formula	case	theory	remark	F 1s core-electron binding energy (CEBE) from the adsorbate-free substrate's vacuum level on a scale anchored to one measured line [eV]
amorphous Al2O3 with 7.2 OH per nm²	F atom (bonded to Mo; accepting an H bond from O; F-Mo 1.89 Å; one of 4 alike) of intact adsorbed MoF6, coverage 0.90 per nm²	PBEsol ΔSCF on r²SCAN+rVV10 geometries	its lab check passed, but had no case like this; one small patch, and a learned potential made the glass; the surface is metastable, as it has a lower form; includes a rearrangement of the slab; at best metastable, as a reacted form is lower; a bond of the surface opens	690.04